Calculated properties

Task: estimate the DFT-PBE result for a substitutional zinc impurity at the aluminum site in Nb4AlC3 MAX phase (Zn doping level: 16.7%).
Answer: near-Fermi-level density of states (DOS, window half-width ≈ 0.4 eV) 0.263 states/eV per atom